DFT results

According to r²SCAN on HSE06 geometries, interstitial Hf in monoclinic HfO2 (P21/c) (charge -1, spin 1/2, about C1 symmetry, nucleus: Hf with 7 O at 2.04 to 2.25 Å, 5.16 Å from the atom with the most spin) has a net spin on the atom (in its Voronoi cell) of 0.013 electrons.

According to HSE06, Mn on Si's site in diamond cubic Si (Fd-3m) (charge -1, spin 2, about Cs symmetry, nucleus: Mn with 4 Si at 2.43 to 2.47 Å, part of the defect and with the most spin) (remark: may be spin-contaminated) has a net spin on the atom (in its Voronoi cell) of 4.346 electrons, a net s spin on the atom (in its PAW sphere) of 0.040 electrons, a net p spin on the atom (in its PAW sphere) of 0.047 electrons and a net d spin on the atom (in its PAW sphere) of 3.958 electrons.

At the PBEsol on HSE06 geometries level, W_Si in 4H-SiC (4H polytype, charge -1, spin 3/2, on the hexagonal site of Si, about C3v symmetry, nucleus: Si with 4 C at 1.85 to 1.90 Å, 3.13 Å from the atom with the most spin, mean of 3 alike) (remark: a mean over unlike nuclei or directions) shows a net spin on the atom (in its Voronoi cell) of 0.041 electrons.

According to HSE06, Vac_P in GaP (gallium phosphide) (charge +2, spin 1/2, about C3v symmetry, nucleus: Ga with 4 P at 2.35 to 2.40 Å, 6.84 Å from the atom with the most spin, mean of 3 alike) (remark: this charge is never the stable one) has a net spin on the atom (in its Voronoi cell) of 0.004 electrons, a net s spin on the atom (in its PAW sphere) of 0.001 electrons, a net p spin on the atom (in its PAW sphere) of 0.002 electrons and a net d spin on the atom (in its PAW sphere) of 0.001 electrons.

At the r²SCAN on HSE06 geometries level, Ge on Si's site next to a vacancy of Si in beta-Si3N4 (P63/m) (charge -1, spin 1/2, about C1 symmetry, nucleus: Si with 4 N at 1.69 to 1.74 Å, 1.69 Å from the atom with the most spin) shows a net spin on the atom (in its Voronoi cell) of 0.007 electrons.

At the DD-PBE0 on HSE06 geometries level, the (Vac_O–H_i) defect complex in A-La2O3 (charge -2, spin 3/2, on the O site with 4 La at a mean 2.39 Å, about C3v symmetry, nucleus: La with 1 H at 2.33 Å and 6 O at 2.37 to 2.90 Å, 3.78 Å from the atom with the most spin, mean of 3 alike) (remark: the ground state is unsure) shows a net spin on the atom (in its Voronoi cell) of 0.315 electrons.

At the PBEsol on HSE06 geometries level, N on O's site in α-quartz SiO2 (P3221) (charge +1, spin 1, about C1 symmetry, nucleus: Si with 3 O at 1.58 to 1.59 Å and 1 N at 1.81 Å, 1.81 Å from the atom with the most spin) (remark: HSE06, which gave the structure, may spread the hole too far) shows a net spin on the atom (in its Voronoi cell) of -0.006 electrons.

According to HSE06, the (Al_Sn–Vac_O) defect complex in rutile SnO2 (charge +2, spin 1/2, about Cs symmetry, nucleus: Sn with 6 O at 2.04 to 2.08 Å, 4.63 Å from the atom with the most spin) has a net spin on the atom (in its Voronoi cell) of 0.000 electrons.

According to HSE06, the (N_O–Vac_O) defect complex in Si2N2O (Cmc2_1) (charge 0, spin 1/2, about Cs symmetry, nucleus: Si with 4 N at 1.69 to 1.73 Å, 1.69 Å from the atom with the most spin, mean of 2 alike) has a net spin on the atom (in its Voronoi cell) of 0.001 electrons, a net s spin on the atom (in its PAW sphere) of -0.004 electrons, a net p spin on the atom (in its PAW sphere) of -0.009 electrons and a net d spin on the atom (in its PAW sphere) of 0.007 electrons.

According to DD-PBE0 on HSE06 geometries, the (C_Si–Vac_Si) defect complex in zinc-blende Si0.5Ge0.5 (F-43m) (an ordered alloy, charge -1, spin 1/2, about Cs symmetry, nucleus: Ge with 3 Si at 2.42 to 2.45 Å, 3.38 Å from the atom with the most spin) (remark: the ground state is unsure; may be spin-contaminated) has a net spin on the atom (in its Voronoi cell) of 0.043 electrons.

At the HSE06 level, Ge on Hf's site in HfZrO4 (Pc) (polar orthorhombic phase, Hf and Zr in alternate (001) planes, charge +1, spin 1/2, about C1 symmetry, nucleus: Hf with 7 O at 2.09 to 2.25 Å, 3.7 Å from the atom with the most spin) shows a net spin on the atom (in its Voronoi cell) of -0.002 electrons and a net d spin on the atom (in its PAW sphere) of -0.002 electrons.

According to r²SCAN on HSE06 geometries, N_i in monoclinic ZrO2 (P2_1/c) (charge -2, spin 1/2, about C1 symmetry, nucleus: O with 3 Zr at 2.04 to 2.15 Å, 2.51 Å from the atom with the most spin) (remark: this charge is never the stable one) has a net spin on the atom (in its Voronoi cell) of 0.046 electrons.